Simulation summary

a 6-cation-layer (0001) free-standing slab of La2O3 in the hexagonal P-3m1 phase (p(2×2), bare surfaces, 1 Lu_La per 53 Å² cell in the top cation layer, hkl on a = 3.9, b = 3.9, c = 6.1 Å) was studied in r²SCAN+rVV10 (remark: this method missed its lab check), where its segregation energy from the film's middle (negative if favorable) equals 0.408 eV per Lu. a single Ru adatom on the Ta(110) surface whose outermost layer is one-quarter Ge was studied in PBEsol (remark: the same calculation in r2SCAN+rVV10 missed its lab check on metal adatoms; the clean slab's structure differs between functionals; the added element's arrangement is assumed), where its adsorption energy from the free atom (negative if bound) equals -7.593 eV. near-interface H interstitial in HfO2/Ge(001) (1.2 Å into the Ge from interface 2, the lower (001) face of Ge against HfO2, bonded to 1 O at charge +1, bonded to 1 O at charge -1) was studied in HSE06 (remark: one site in one model; one charge is only metastable; includes a wider rearrangement of the stack; its depth differs with its charge; this method missed its lab check), where its transition level above valence band of Ge (+1/0) equals 0.94 eV, its transition level below conduction band of Ge (+1/0) equals -0.28 eV, its transition level above valence band of amorphous HfO2 (+1/0) equals 2.74 eV and its transition level below conduction band of amorphous HfO2 (+1/0) equals 2.81 eV. One impact of a neutral 25 eV Ar atom on F/Si(100) at a coverage of 13.5 atoms/nm² (starting from the clean p(2×2) buckled-dimer surface) (incident along the normal, aimed at a point 0.1 Å from the highest atom, which is F, on a line that passes 0.10 Å from F 1.0 Å above the top and 1.01 Å from Si 0.2 Å below the top, slab at 0 K, at the moment of the greatest force on the projectile) was studied in r²SCAN molecular dynamics (remark: the slab is thin for this impact; one trajectory, not a mean), where its depth of the projectile (below the host's highest atom, negative above it) equals -2.27 Å. The bound B–vacancy pair, with the vacancy on the N site, in tetragonal Ti2CN (I41/amd) (B with 6 Ti neighbours, one C atom relocated onto the N sublattice, energy includes vacancy creation, μ(B) from α-rhombohedral B, μ(N) from pure N) was studied in r²SCAN+rVV10 on rescaled r²SCAN geometries (remark: not checked against measurements), where its solution energy (without zero-point energy) equals 3.06 eV. Within rev-vdW-DF2, an ordered monolayer of the phosphonic acid C8H19O3P (R-PO(OH)2 → RPO3H* + H*, R = octyl, H* on a surface anion) on clean β-Ga2O3(010) (areal density 4.37 nm⁻², 3-molecule supercell) (remark: protons moved, so the layer isn't quite the equation's product) is found to have a number of gauche bonds in the tails of 0 per cell, a mean number of bonds to the surface of 1.67 per molecule and a mean bond length from the molecule's O to the surface's Ga of 1.98 Å. GaN(10-10), with one NH2 on each top Ga and one H on each top N, after adsorbing 2.0 HCl per nm² (0.99 nm² cell) was studied in r²SCAN+rVV10, where its mean Bader charge before the modification (surface N bonded to 1 H of the added atoms) equals -1.31 e and its mean Bader charge after the modification (surface N bonded to 1 H of the added atoms) equals -1.28 e. a Si dangling bond (backed by two Si and one Ge) with added SH near the interface of SiO2 on Si0.5Ge0.5(001) strained to Si (depth in Si0.5Ge0.5 = 0.8 Å, relative to interface 2) was studied in HSE06 (remark: one site in one model; its depth differs with its charge), where its net spin moment (charge state 0) equals 0.00 μB.